Computed values

methylated amorphous SiO2 (a model of SiOCH), with 2.8 Si-CH3 and 1.4 OH per nm², NH3 adsorbed on a full inhibitor layer of bis(dimethylamino)dimethylsilane (bound by SiMe2(NMe2)2 + H* → SiC4H12N* + C2H7N; 0.7 per nm²), 1.45 nm² cell, gas at 10 Pa | transition-state theory on ωB97M-V//r2SCAN+rVV10 (remark: r2SCAN+rVV10 missed its lab check on layers' densities and losses; one patch of a glass that a learned potential made; the slab may have a lower form) | base-10 logarithm of the equilibrium fractional coverage of the intact adsorbate at 250 °C, without reactions: -6.9
wurtzite AlN alloyed with Mg and Hf at 8.33% and 8.33% of the cation sites, respectively, (0001) film, ε_xx = ε_yy = -3%, single SQS cell (Al40Mg4Hf4N48), single ferroelectric domain | LDA (remark: the same calculation in r2SCAN+rVV10 missed its lab check) | out-of-plane d33,f of a substrate-clamped film: 3.78 pm/V
the reaction cyclo[C(CH(CH3)2)CHCH2C(CH3)CHCH]* → cymene* + H* on Ru(0001), cymene: p-cymene | r2SCAN+rVV10//rev-vdW-DF2 (remark: the same calculation in rev-vdW-DF2 missed its lab check) | activation barrier relative to the adsorbed reactant: 0.46 eV
interstitial hydrogen in low-density amorphous InGaZnO4 (5.53 g/cm³), 168-atom cell, configuration 7 | DD-PBE0 (remark: a learned potential made the glass; not checked against measurements) | E_c − E(+1/-1) between the ground-state sites of the two charge states (q = -1: hydride only): -0.09 eV | energy separation E_C − E_T for the +1/-1 transition between the lowest-energy sites of the two charge states: 0.18 eV
β-Si3N4(0001) with a mixed termination of Si-H at 6.0 nm⁻² and NH at 6.0 nm⁻², reaction Si-H* + aniline → Si-NHPh* + H2, 1.50 nm² surface unit cell | HSE06-D3(BJ)//r2SCAN+rVV10 (remark: not checked against measurements) | ΔE_rxn (separated reactants → adsorbed products): -0.79 eV | reaction energy to the fully separated products, referenced to the separated reactants: -0.67 eV | product desorption energy: 0.11 eV
wurtzite zinc oxide, Cu_i, defects of charge +1, no scattering by free electrons or holes, mean over crystal directions | HSE06 (partly with r2SCAN force constants) + T-matrix and Boltzmann transport (remark: the same calculation in r2SCAN missed its lab check on dopants that give free carriers; the defect's scattering is probably a little low) | lattice contribution to the thermal conductivity at 300 K with 1 × 10¹⁷ defects per cm³: 54.1 W/(m·K) | 300 K lattice thermal conductivity at a defect density of 1E18 cm-3: 53.5 W/(m·K) | lattice heat conductivity for 1 × 10¹⁹ defects per cubic centimeter at 300 K: 49.0 W/(m·K) | 300 K lattice thermal conductivity at a defect density of 1E20 cm-3: 32.9 W/(m·K) | κ_L at 300 K with 1 × 10²¹ defects/cm³: 14.1 W/(m·K)
clean Si0.5Ge0.5(001)-2×1, band of the Si-Ge stretch of GeH3 bonded to Si (mixed with the motion of the slab's own bonds; one mode per cell) at the reacting site after the step GeH4(g) → GeH3* + H* (at the two atoms of one dimer (bare Si and bare Si)), 2.5 nm² supercell | rev-vdW-DF2 (remark: not checked against measurements; the product may have lower forms) | absolute IR intensity A per cell (E-field perpendicular to the surface): 0.1 km/mol
adsorbed CH2CHCHCHCHCHCC on Cu(111) | rev-vdW-DF2 | q_ads (Bader): -0.71 e | ΔΦ upon adsorption (1 adsorbate per 0.9 nm²): -0.89 eV | wavenumber of the stiffest harmonic adsorbate mode: 3121 1/cm